DFT results

## hexagonal molybdenum phosphide (P-6m2, No. 187)
MACE-MPA-0 (machine-learned potential) results
GH: 145.2 GPa
aggregate Young's modulus Y (VRH): 363.4 GPa
single-crystal elastic constant C11: 410.4 GPa
single-crystal elastic constant C12: 138.9 GPa
single-crystal elastic constant C13: 155.1 GPa
single-crystal elastic constant C33: 480.1 GPa

## CdZnSe2 (P-4m2)
PET-MAD-S 1.6 (machine-learned potential) results
GH: 21.22 GPa
aggregate Young's modulus Y (VRH): 56.29 GPa
single-crystal elastic constant C11: 86.68 GPa
single-crystal elastic constant C12: 27.45 GPa
single-crystal elastic constant C13: 46.08 GPa
single-crystal elastic constant C33: 74.02 GPa

## CoSe (Fm-3m), at 3 GPa
SevenNet-0 (machine-learned potential) results
GH: 15.58 GPa
aggregate Young's modulus Y (VRH): 43.98 GPa
single-crystal elastic constant C11: 167.1 GPa
single-crystal elastic constant C12: 40.12 GPa
single-crystal elastic constant C44: 2.59 GPa
isotropic Poisson ratio (VRH): 0.411

## rhombohedral indium(III) phosphide (R-3m, No. 166)
r2SCAN+D3(BJ)+SOC results
GH: 34.18 GPa
aggregate Young's modulus Y (VRH): 86.94 GPa
single-crystal elastic constant C11: 111.6 GPa
single-crystal elastic constant C12: 40.48 GPa
single-crystal elastic constant C13: 29.27 GPa
expt.: InP (F-43m): shear modulus = 34 GPa; InP (zincblende, F-43m): Young's modulus = 92 GPa (single crystal, 300 K, any direction within (111) plane, derived from measured elastic constants, ultrasound velocity)

## monoclinic Ga6ZnSiN8 (Pm, No. 6)
MACE-MPA-0+D3(BJ) (machine-learned potential) results
GH: 99.78 GPa
aggregate Young's modulus Y (VRH): 249.9 GPa
isotropic Poisson ratio (VRH): 0.253
vL (polycrystal): 7.210 km s⁻¹
S-wave velocity of the polycrystalline material: 4.149 km s⁻¹
Debye characteristic temperature from elastic data: 613.6 K

## rhombohedral hafnium aluminum carbide HfAlC2 (R-3m, No. 166)
SevenNet-0 (machine-learned potential) results
GH: 110.3 GPa
aggregate Young's modulus Y (VRH): 283.2 GPa
single-crystal elastic constant C11: 414.6 GPa
single-crystal elastic constant C12: 158.3 GPa
single-crystal elastic constant C13: 123.9 GPa
single-crystal elastic constant C33: 339.0 GPa

## MgZnSn2O6 (R3)
SevenNet-l3i5 (machine-learned potential) results
GH: 56.51 GPa
aggregate Young's modulus Y (VRH): 149.6 GPa
single-crystal elastic constant C11: 264.7 GPa
single-crystal elastic constant C12: 122.9 GPa
single-crystal elastic constant C13: 79.15 GPa
single-crystal elastic constant C33: 202.5 GPa

## willemite-II silicon nitride (I-43d, No. 220)
PBEsol results
GH: 146.3 GPa
aggregate Young's modulus Y (VRH): 369.9 GPa
single-crystal elastic constant C11: 374.4 GPa
single-crystal elastic constant C12: 204.4 GPa
single-crystal elastic constant C44: 210.5 GPa
expt.: Si3N4 (phase not stated): shear modulus = 123 GPa; Si3N4 (β, P63/m): Young's modulus = 315 GPa (ceramic, material C, hardness 14.5 GPa)